Task: estimate the PET-OMat-S (machine-learned potential) result for Ti5TaRu6 (space group No. 71).
Answer: ΔHf -0.69 eV per atom

Q: What does DFT-r2SCAN give for Hf3ZrPd4Ge4 (space group No. 8)?
A: The ΔHf is -0.80 eV per atom.

Task: estimate the TM result for LaPdAuAg (space group No. 160) (remark: doubtful: it includes the strain energy of another functional's geometry).
Answer: ΔHf -0.46 eV per atom

Q: What does DFT-r2SCAN give for Zr3Ti3Ta2N2 (space group No. 69)?
A: The ΔHf is -0.75 eV per atom.

Task: estimate the WC result for HfNb2Si2 (space group No. 127) (remark: doubtful: it includes the strain energy of another functional's geometry).
Answer: ΔHf -0.80 eV per atom

Q: What does BEEF-vdW give for Ge4C (space group No. 12) (remark: doubtful: it includes the strain energy of another functional's geometry)?
A: The ΔHf is 0.40 eV per atom.

Q: What does DFT (LDA) give for ZrO2I2 (space group No. 2) (remark: doubtful: it includes the strain energy of another functional's geometry)?
A: The ΔHf is -1.80 eV per atom.

Task: estimate the rVV10 result for VTe2H (space group No. 160).
Answer: ΔHf -0.19 eV per atom

Q: What does DFT-r2SCAN give for V3Cr2 (space group No. 139)?
A: The ΔHf is 0.03 eV per atom.

Task: estimate the r2SCAN+D3(BJ) result for AgSeO3 (space group No. 11).
Answer: ΔHf -0.47 eV per atom

Task: estimate the PET-OMat-S (machine-learned potential) result for Sc2ZrCoCu2Al3 (space group Amm2).
Answer: ΔHf -0.48 eV per atom

Task: estimate the DFT-r2SCAN result for CrRu3Al2 (space group No. 65).
Answer: ΔHf -0.50 eV per atom

Task: estimate the PET-OMAD-S (machine-learned potential) result for TaNbC (space group No. 156).
Answer: ΔHf -0.60 eV per atom

Q: What does DFT-HSE06 give for Co2Te2ClBr (space group No. 25) (remark: doubtful: it includes the strain energy of another functional's geometry)?
A: The ΔHf is -0.42 eV per atom.

Q: What does r2SCAN+rVV10 give for NiCuSn2 (space group No. 164)?
A: The ΔHf is -0.14 eV per atom.

Task: estimate the optB88-vdW result for Ru8GeSi7 (space group P4/mmm) (remark: doubtful: it includes the strain energy of another functional's geometry).
Answer: ΔHf -0.41 eV per atom